Computed values

SOGGA run on LiAgAl2S4 in No. 82, Al_i×, relative to the pure elements, supercell of 32 atoms (remark: doubtful: it includes the strain energy of another functional's geometry) finished: defect formation energy = 3.2 eV
GGA-PBEsol run on TiRhCuSn in No. 216, (110) face, 6.6 Å thick finished: work function = 4.5 eV
HSE06 run on BaCuSF (barium copper sulfur fluoride) in No. 129, (100) face, 8.1 Å thick finished: computed smallest direct gap = 2.857 eV; vs experiment: BaCuSF (P4/nmm): band gap = 3.2 eV (298 K, bulk, undoped)
SG4 run on AuSn5Sb4 in No. 139, (100) face, 8.5 Å thick (remark: doubtful: it includes the strain energy of another functional's geometry) finished: surface energy = 0.5 J/m2
HSE06 run on Au2Pd3Sn2 in C2/m, (001) surface, 6.5 Å film finished: density of states within about 0.2 eV of the Fermi level = 0.327 states/eV per atom
DD-r²SCANH run on Mg3ZnCd2Se3Te3 in No. 8 finished: computed band gap = 2.6 eV
N12-SX run on ScInAl in No. 187, (11-20) face, 7.0 Å thick (remark: doubtful) finished: density of states within about 0.2 eV of the Fermi level = 0.438 states/eV per atom
HISS run on Y5SiSe5 in C2/m finished: computed band gap = 0.0 eV
SevenNet-0 (machine-learned potential) run on Y2Pd4InGe3 in No. 21, La_Y, 1 of 6 replaced finished: substitution energy = -0.3 eV
PBE0 run on In2Ga2P3As in No. 42, As_i×, 32-atom simulation cell finished: computed widest gap near the Fermi level = 0.937 eV, computed gap between filled and empty levels = 0.937 eV, net spin moment of the cell = 1 μB, largest spin moment on one atom = 0.188 μB
mTASK run on Re2STe3 in No. 2, isolated sheet, layer number N = 1 finished: electron affinity = 3.4 eV
rVV10 run on HfSSe in No. 8 finished: volume = 24 Å³/atom
r²SCAN run on Mg6ZnO7 in I4/mmm finished: energy of formation = -2.8 eV/atom
v2-sregTM run on Ni3AuSn6 in R-3m, (11-20) surface, 6.4 Å film finished: computed band gap = 0.0 eV
HSE06 run on LaPtPdAl2 in No. 129, (100) face, 6.5 Å thick finished: density of states within about 0.2 eV of the Fermi level = 0.455 states/eV per atom
r²SCAN run on Sn6SiO8 in I-4m2, Ru substituting for Sn, 1 in 12 finished: substitution energy = 3.9 eV
r²SCAN+rVV10 run on In7GaSe6S2 in No. 156, Cd_In (site 2 of 7), 1 of 21 replaced finished: substitution energy = 1.0 eV
PET-MAD-S 1.6 (machine-learned potential) run on BaMgBiF in P4/nmm (remark: without LO-TO splitting) finished: top optical phonon = 272 cm-1
HSE06 run on Zr2TiSn in No. 123, Ta_Zr, 1 of 16 replaced finished: density of states within about 0.4 eV of the Fermi level = 0.887 states/eV per atom
r²SCAN run on GaAl2C in No. 194, (10-10) face, 5.3 Å thick finished: surface energy = 1.3 J/m2
r²SCAN run on CrPd4 in No. 87, (110) face, 4.3 Å thick (remark: not the ground state) finished: work function = 4.7 eV
r²SCAN+SOC run on BaMg2Ag2Ga2 in No. 166 finished: density of states within about 0.2 eV of the Fermi level = 0.527 states/eV per atom
LAK run on In3GaSb4 in Pm-3m finished: computed band gap = 0.0 eV
LDA run on Li4GeO4 (lithium orthogermanate) in No. 63 finished: computed band gap = 4.2 eV
LDA run on MgZn4Se4Te in No. 44 (remark: doubtful: it includes the strain energy of another functional's geometry) finished: energy of formation = -0.6 eV/atom
LDA run on Sn7Si9 in No. 8, Al_Si (site 3 of 9), 1 of 27 replaced finished: computed gap between filled and empty levels = 0.000 eV
GGA-PBEsol run on MgCrF6 in P312, neutral F vacancy, 24-atom cell, from the pure elements finished: defect formation energy = 3.0 eV
r²SCAN run on PbSnTe2 in No. 166, (11-20) face, 4.5 Å thick finished: electron affinity = 3.6 eV
r²SCAN run on SrTaIr2Al in No. 119, Zn_Al, 1 of 5 replaced finished: substitution energy = 1.0 eV
HSE06 run on CdZn3S3Te in No. 8, (010) face, 7.9 Å thick finished: computed band gap = 2.9 eV
PET-OMat-S (machine-learned potential) run on Ti4CuGa5 in No. 83, (110) face, 13.1 Å thick finished: surface energy = 1.8 J/m2
LDA run on Ni2GaSi in No. 123, Zn_Ni, 1 of 16 replaced finished: density of states within about 0.4 eV of the Fermi level = 0.280 states/eV per atom